reaction Ir(acac)3* → Ir(CH3C(O)CC(CH3)O)(acac)2* + H* on Ir(211) precovered with 2.2 Si per nm², 1.82 nm² cell, acac: acetylacetonate
functional: harmonic transition-state theory on RPBE//rev-vdW-DF2
remark: the barrier may be far too high, as the path may not begin at the reactant's lowest pose; may be too fast, as any rise to the separated fragments isn't counted
log10 of the reaction probability per collision from the gas (300 °C): -20.0

reaction Ru(CH2CHCHCH2)(PhEt)* → Ru(CH2CHCHCH2)* + PhEt* on Ru(0001) precovered with 7.5 O per nm², 1.59 nm² cell, PhEt: ethylbenzene
functional: harmonic transition-state theory on r2SCAN+rVV10//rev-vdW-DF2
remark: the same calculation in rev-vdW-DF2 missed its lab check on clean surfaces' barriers; the saddle is mainly another motion than the bond's breaking; may be too fast, as any rise to the separated fragments isn't counted
log10 of the reaction probability per collision from the gas (300 °C, if the layer doesn't block it): 0.0